Simulation summary

## Si: silicon with 1 B and 1 C added, in charge state +1, structure c79efa
r²SCAN results
E − E_start: -2.45 eV